Simulation summary

| Formula | Symmetry | Functional | Remark | Formation energy [eV/atom] |
|---|---|---|---|---|
| AuCr4InTe8 | F-43m | DFT-LDA | doubtful: it includes the strain energy of another functional's geometry | -0.04 |
| C5Ge2Sn5 | Cm | DFT (PBE) | - | 0.82 |
| ScY2AlO6 | R3 | r2SCAN meta-GGA | doubtful: it includes the strain energy of another functional's geometry | -3.67 |
| Bi4Se3Te3 | Cm | SevenNet-0 (machine-learned potential) | doubtful: it includes the strain energy of another functional's geometry | -0.25 |
| AlAs3Ga5Sb3 | R3 | DFT (PBE) | - | -0.23 |
| Si3GeO8 | C2 | SevenNet-0 (machine-learned potential) | - | -2.54 |
| TiNb | Cmmm | DFT (PBEsol) | - | 0.03 |
| CuI2Na | P4/mmm | DFT (PBE) | - | -0.62 |